Computed values

NbCuAg intermetallic (P63/mmc, no. 194) by MACE-MPA-0 (machine-learned potential) → bulk modulus 166 GPa